AlInCdO4 (R3m, No. 160), (11-20) surface plane, slab thickness = 8.4 Å / WC / theoretical smallest direct gap 1.102 eV
AlGa2As3 (P3m1, No. 156) / DFT-HSE06 / theoretical smallest direct gap 1.612 eV
VNbO5 (Cm, No. 8), (010) surface plane, slab thickness = 3.7 Å / DFT-PBEsol / theoretical smallest direct gap 2.278 eV
MgZnBr4 (C2/m), sheet, 2 layers / HSE06@PBE / theoretical smallest direct gap 4.749 eV